| compound | symmetry | case | functional | result |
|---|---|---|---|---|
| GeSnS2 | C2/m, monoclinic | - | DFT-r2SCAN | calculated E_gap 0.0 eV |
| AlGa4N5 | Imm2, orthorhombic | - | PET-OMat-S (machine-learned potential) | atomic volume 12 Å3/atom |
| PtZnAs | F-43m, cubic | at the lattice parameters of MgPtAs | DFT-r2SCAN | bulk resistivity at room temperature 38 μΩ-cm |
| Li2H4O2BrI | Pmm2, orthorhombic | uniaxial [001] strain of +0.5% | GW (G₀W₀@r²SCAN) | calculated E_gap 6.5 eV |